Computed values

the intermediate in the aqueous cleavage of the Si-P bond of SiH2(OH)-PH2 (a cluster model of phosphorus-doped silicon) by HF2⁻ with NH4⁺, 3 further explicit waters, etchant at 1 mol/L, its parts already together, associative path; at this point: adduct by B3LYP-D4/C-PCM => Si-P distance (bond to the leaving group) 2.292 Å, Si-F distance (new bond) 1.858 Å, angle between the new bond and the bond to the leaving group 86 degrees